| Crystal | System | Method | Remark | in-plane (⊥ c) lattice thermal conductivity at 300 K [W/(m K)] | Lattice contribution to the thermal conductivity in the c direction at 300 K [W/(m K)] |
|---|---|---|---|---|---|
| 4H-SiC | Ta_Si, 4H polytype, quasi-cubic (k) Si site, charge +1, no free-carrier scattering, 1e20 defects/cm³ | PBEsol (partly with r²SCAN force constants) + T-matrix and Boltzmann transport | the same calculation in r2SCAN missed its lab check on dopants that give free carriers; the defect's scattering is probably a little low; from a small supercell, whose images affect the defect strongly | 131 | 114 |